Relaxed structures from a DFT study of MoO2I2 adsorbed on Mo(321) precovered with 12.6 NH per nm²

They can include metastable forms and reference structures, such as a clean host or a free molecule. Learned potentials proposed many of the starting structures, and made any amorphous part.

A slab (H14I2Mo67N14O2), relaxed in rev-vdW-DF2 with the first 30 atoms held:
99
Lattice="9.9571 0 0 -1.9914 11.1768 0 0 0 25" pbc="T T F"
Mo 0 0 6
Mo 7.966 1.863 6
Mo 5.974 3.726 6
Mo 3.983 5.588 6
Mo 1.991 7.451 6
Mo 0 9.314 6
Mo 2.987 0.532 6.841
Mo 0.996 2.395 6.841
Mo 8.961 4.258 6.841
Mo 6.97 6.121 6.841
Mo 4.978 7.983 6.841
Mo 2.987 9.846 6.841
Mo 5.974 1.065 7.683
Mo 3.983 2.927 7.683
Mo 1.991 4.79 7.683
Mo 0 6.653 7.683
Mo 7.966 8.516 7.683
Mo 5.974 10.379 7.683
Mo 8.961 1.597 8.525
Mo 6.97 3.46 8.525
Mo 4.978 5.322 8.525
Mo 2.987 7.185 8.525
Mo 0.996 9.048 8.525
Mo -0.996 10.911 8.525
Mo 3.983 0.266 9.366
Mo 1.991 2.129 9.366
Mo 0 3.992 9.366
Mo 7.966 5.854 9.366
Mo 5.974 7.717 9.366
Mo 3.983 9.58 9.366
Mo 6.957 0.812 10.175
Mo 4.961 2.686 10.184
Mo 2.977 4.537 10.189
Mo 0.977 6.4 10.186
Mo -1.011 8.266 10.19
Mo 6.953 10.127 10.184
Mo 0.003 1.323 11.044
Mo 7.956 3.192 11.046
Mo 3.983 6.912 11.045
Mo 1.985 8.766 11.034
Mo -0.018 10.642 11.038
Mo 5.975 5.052 11.057
Mo 4.964 0.021 11.835
Mo 2.992 1.9 11.943
Mo 1.005 3.756 11.905
Mo -0.992 5.617 11.904
Mo 6.971 7.488 11.921
Mo 4.985 9.335 11.908
Mo 8.053 0.496 12.773
Mo 6.045 2.355 12.786
Mo 4.071 4.21 12.825
Mo 2.09 6.081 12.789
Mo 0.067 7.955 12.79
Mo 8.025 9.829 12.811
Mo 1.04 1.227 13.634
Mo 8.948 3.004 13.601
Mo 6.956 4.927 13.65
Mo 4.965 6.793 13.643
Mo 2.959 8.588 13.603
Mo 0.967 10.48 13.595
N 7.221 1.604 14.279
N 5.355 3.558 14.3
N 3.27 5.349 14.31
N 1.277 7.218 14.286
N -0.714 9.099 14.296
N 7.166 10.896 14.34
Mo -0.229 5.555 14.431
Mo 3.725 11.142 14.369
Mo 1.777 3.724 14.538
Mo 7.744 7.455 14.533
Mo 3.761 1.872 14.624
Mo 5.682 9.368 14.569
N 2.262 9.831 15.03
N 2.313 0.523 15.108
N 0.3 2.431 15.113
N 8.291 4.244 15.075
N 6.278 6.16 15.129
N 4.26 8.005 15.13
H 9.458 0.126 15.236
H 7.347 1.927 15.252
H 5.357 3.641 15.326
H 3.415 5.539 15.31
H 1.284 7.397 15.3
H -0.565 9.259 15.302
N -0.959 6.722 15.895
O 5.17 1.037 15.992
N 2.959 3.074 15.994
H 2.105 9.687 16.034
H 2.082 0.309 16.086
H 0.023 2.233 16.086
H 8.096 4.029 16.063
H 6.058 5.965 16.113
H 3.98 7.814 16.1
H 8.694 6.4 16.823
Mo 4.548 10.914 16.814
H 2.766 2.863 16.98
I 6.861 9.278 17.198
O 3.548 9.793 17.588
I 7.798 1.899 18.002

A slab (H14I2Mo67N14O2), relaxed in rev-vdW-DF2 with the first 30 atoms held:
99
Lattice="9.9571 0 0 -1.9914 11.1768 0 0 0 25" pbc="T T F"
Mo 0 0 6
Mo 7.966 1.863 6
Mo 5.974 3.726 6
Mo 3.983 5.588 6
Mo 1.991 7.451 6
Mo 0 9.314 6
Mo 2.987 0.532 6.841
Mo 0.996 2.395 6.841
Mo 8.961 4.258 6.841
Mo 6.97 6.121 6.841
Mo 4.978 7.983 6.841
Mo 2.987 9.846 6.841
Mo 5.974 1.065 7.683
Mo 3.983 2.927 7.683
Mo 1.991 4.79 7.683
Mo 0 6.653 7.683
Mo 7.966 8.516 7.683
Mo 5.974 10.379 7.683
Mo 8.961 1.597 8.525
Mo 6.97 3.46 8.525
Mo 4.978 5.322 8.525
Mo 2.987 7.185 8.525
Mo 0.996 9.048 8.525
Mo -0.996 10.911 8.525
Mo 3.983 0.266 9.366
Mo 1.991 2.129 9.366
Mo 0 3.992 9.366
Mo 7.966 5.854 9.366
Mo 5.974 7.717 9.366
Mo 3.983 9.58 9.366
Mo 6.961 0.819 10.168
Mo 4.965 2.688 10.18
Mo 2.97 4.534 10.194
Mo 0.978 6.394 10.192
Mo -1.011 8.266 10.189
Mo 6.953 10.122 10.182
Mo 0.005 1.324 11.038
Mo 7.966 3.192 11.046
Mo 1.984 8.766 11.031
Mo -0.015 10.633 11.033
Mo 5.969 5.055 11.053
Mo 3.975 6.91 11.051
Mo 4.971 0.024 11.827
Mo 3 1.895 11.934
Mo 0.999 3.751 11.923
Mo -1.003 5.628 11.93
Mo 6.971 7.481 11.919
Mo 4.993 9.339 11.901
Mo 8.058 0.502 12.764
Mo 6.045 2.363 12.776
Mo 4.085 4.228 12.809
Mo 2.067 6.073 12.802
Mo 0.071 7.941 12.805
Mo 8.036 9.821 12.806
Mo 0.998 1.155 13.617
Mo 8.963 3.027 13.608
Mo 6.959 4.925 13.643
Mo 4.953 6.779 13.647
Mo 2.965 8.599 13.595
Mo 0.981 10.521 13.596
N 7.223 1.599 14.27
N 5.244 3.447 14.333
N 3.272 5.354 14.308
N 1.364 7.301 14.27
N -0.715 9.083 14.302
N 7.177 10.91 14.325
Mo 3.732 11.149 14.355
Mo 3.776 1.867 14.541
Mo 1.771 3.686 14.476
Mo 7.745 7.452 14.545
Mo 5.673 9.373 14.548
Mo -0.235 5.571 14.623
N 2.27 9.847 15.023
N 2.321 0.564 15.117
N 0.318 2.374 15.083
N 8.257 4.23 15.094
N 6.265 6.148 15.124
N 4.258 8.009 15.125
H 9.43 0.115 15.245
H 7.369 1.921 15.241
H 5.468 3.696 15.308
H 3.291 5.548 15.318
H 1.334 7.362 15.297
H -0.536 9.287 15.294
N 1.032 4.83 15.936
O 5.147 1.076 15.978
N -1.022 6.762 15.975
H 2.111 9.695 16.025
H 2.095 0.337 16.094
H 0.059 2.233 16.07
H 8.035 3.98 16.069
H 6.06 5.955 16.113
H 3.98 7.83 16.098
Mo 4.531 10.937 16.791
H 0.912 4.676 16.943
H 8.761 6.647 16.98
I 6.848 9.286 17.186
O 3.534 9.82 17.576
I 7.799 1.913 17.987

A slab (H14Mo66N14), relaxed in rev-vdW-DF2 with the first 30 atoms held:
94
Lattice="9.9571 0 0 -1.9914 11.1768 0 0 0 25" pbc="T T F"
Mo 0 0 6
Mo 7.966 1.863 6
Mo 5.974 3.726 6
Mo 3.983 5.588 6
Mo 1.991 7.451 6
Mo 0 9.314 6
Mo 2.987 0.532 6.841
Mo 0.996 2.395 6.841
Mo 8.961 4.258 6.841
Mo 6.97 6.121 6.841
Mo 4.978 7.983 6.841
Mo 2.987 9.846 6.841
Mo 5.974 1.065 7.683
Mo 3.983 2.927 7.683
Mo 1.991 4.79 7.683
Mo 0 6.653 7.683
Mo 7.966 8.516 7.683
Mo 5.974 10.379 7.683
Mo 8.961 1.597 8.525
Mo 6.97 3.46 8.525
Mo 4.978 5.322 8.525
Mo 2.987 7.185 8.525
Mo 0.996 9.048 8.525
Mo -0.996 10.911 8.525
Mo 3.983 0.266 9.366
Mo 1.991 2.129 9.366
Mo 0 3.992 9.366
Mo 7.966 5.854 9.366
Mo 5.974 7.717 9.366
Mo 3.983 9.58 9.366
Mo 6.967 0.802 10.195
Mo 4.976 2.669 10.191
Mo 2.977 4.533 10.188
Mo 0.98 6.399 10.188
Mo -1.009 8.261 10.193
Mo 6.963 10.132 10.184
Mo 0.006 1.323 11.047
Mo 7.968 3.188 11.047
Mo 3.979 6.907 11.042
Mo 1.992 8.764 11.047
Mo 0.01 10.634 11.043
Mo 5.975 5.048 11.051
Mo 4.995 0.014 11.917
Mo 2.996 1.873 11.903
Mo 1 3.749 11.908
Mo -0.994 5.601 11.918
Mo 6.968 7.488 11.917
Mo 4.986 9.325 11.922
Mo 8.07 0.515 12.787
Mo 6.074 2.377 12.772
Mo 4.059 4.213 12.792
Mo 2.076 6.084 12.796
Mo 0.068 7.935 12.799
Mo 8.06 9.839 12.791
Mo 1.032 1.217 13.625
Mo 8.946 2.996 13.631
Mo 6.955 4.907 13.645
Mo 4.936 6.738 13.63
Mo 2.929 8.601 13.633
Mo 0.943 10.445 13.623
N 7.155 1.53 14.341
N 5.258 3.474 14.299
N 3.274 5.347 14.299
N 1.265 7.2 14.317
N -0.719 9.084 14.298
Mo 5.697 0.002 14.385
Mo 5.731 9.274 14.384
N 7.132 10.806 14.359
Mo 3.766 1.831 14.454
Mo 1.752 3.738 14.522
Mo -0.234 5.563 14.462
Mo 7.702 7.461 14.507
N 2.32 0.527 15.1
N 0.307 2.413 15.123
N 8.28 4.245 15.101
N 6.257 6.143 15.12
N 4.299 8.021 15.105
N 2.314 9.884 15.112
H 9.394 0.026 15.269
H 7.337 1.895 15.287
H 5.277 3.677 15.308
H 3.386 5.469 15.315
H 1.269 7.384 15.33
H -0.617 9.188 15.318
N 3.004 3.033 15.924
N -1.017 6.772 15.921
H 2.086 0.367 16.087
H 0.092 2.208 16.108
H 8.074 4.089 16.096
H 6.026 5.936 16.1
H 4.072 7.844 16.09
H 2.074 9.719 16.095
H 2.603 2.607 16.771
H 8.542 6.353 16.772
